Computed values

Crystal & Space group & Case & Method & Remark & N(E) within ~0.4 eV of E$_{F}$ [states/eV per atom] \\
\hline
MoSiC$_{2}$ & R3m & O$_\text{i}^{×}$, 28-atom supercell & DFT-PBE & doubtful: the average over energy may be far from the value at the Fermi level itself, and can even change the other way & 0.440 \\